TiN(111), with a full layer of O in the places of the next N, and H on one O in three, reaction Ru(C6H6)(chd) → C12H13Ru* + H* (by C-H scission; Ru(C6H6)(chd) = (benzene)(1,3-cyclohexadiene)ruthenium), 0.93 nm² cell by r²SCAN+rVV10 (remark: this method missed its lab check on barriers; a higher saddle may lie on the way; a structure isn't fully relaxed; other bonds change too) => reaction barrier from the adsorbed state 3.09 eV, apparent activation energy relative to the separated reactants 2.13 eV